Computed values

DFT (r2SCAN) gives InTi₂N in No. 194 an absorption of a small sphere in water (400 to 700 nm) of 15 μm²/μm³ and an absorption of a small sphere in water (700 to 1350 nm) of 4.8 μm²/μm³.
DFT (r2SCAN) gives RhHf₆Se₂ in No. 189 an absorption of a small sphere in water (400 to 700 nm) of 14 μm²/μm³ and an absorption of a small sphere in water (700 to 1350 nm) of 3.7 μm²/μm³.